DFT results

formula; space group; system; theory; remark; result
α-quartz silicon dioxide; No. 154; Ga-Ge pair (Ga_{Si}–Ge_{Si}), charge +1, spin 1, about C1 symmetry, nucleus: O with 1 Si at 1.61 Å and 1 Ga at 1.74 Å, 2.82 Å from the atom with the most spin; DD-PBE0 on HSE06 geometries; -; "isotropic ¹⁷O hyperfine coupling a -3.68 MHz; axial ¹⁷O hyperfine coupling b (A∥ = a + 2b) 1.95 MHz; quadrupole coupling eQVzz/h of ¹⁷O -5.88 MHz; net spin on the atom (in its Voronoi cell) 0.037 electrons"
HfZrO4; Pc; Sc on Hf's site next to Sc on Hf's site, polar orthorhombic phase, Hf and Zr in alternate (001) planes, charge -1, spin 1/2, about C1 symmetry, nucleus: O with 1 Sc at 2.06 Å, 1 Zr at 2.11 Å and 1 Hf at 2.16 Å, 2.63 Å from the atom with the most spin; HSE06 hybrid DFT; this charge is never the stable one; "isotropic ¹⁷O hyperfine coupling a -13.7 MHz; axial ¹⁷O hyperfine coupling b (A∥ = a + 2b) -11.9 MHz; quadrupole coupling eQVzz/h of ¹⁷O 1.67 MHz; field-gradient asymmetry η 0.67; net spin on the atom (in its Voronoi cell) 0.068 electrons; net s spin on the atom (in its PAW sphere) 0.002 electrons"